Simulation summary

| formula | symmetry | method | volume [Å³ per atom] |
|---|---|---|---|
| tetragonal CrAg<sub>3</sub> intermetallic | I4/mmm, tetragonal | HSE06 | 17.6 |
| cubic SrPbAsSbO<sub>6</sub> | F-43m, cubic | MACE-MPA-0 (machine-learned potential) | 14.0 |